Q: What does TASK give for an O vacancy near the interface of amorphous Al2O3 on amorphous InGaZnO4 (4.3 Å into the amorphous Al2O3 from interface 1, at a site bonded to 4 Al) (remark: one site in one model; shallow levels aren't counted; includes a wider rearrangement of the stack; a lower structure may be missing)?
A: The equilibrium charge state over the entire bandgap of amorphous InGaZnO4 is 2 e.